Simulation summary

- BIn4Sb5 in Imm2, #44: LDA (remark: doubtful: it includes the strain energy of another functional's geometry) formation energy 0.12 eV atom⁻¹
- O3TiZn in Cmc21, #36, +1.5% uniaxial strain along [010]: PBEsol energy difference ΔE with respect to the unstrained lattice 1.140 meV atom⁻¹, uniaxial stress (+ tensile, − compressive) 2.314 GPa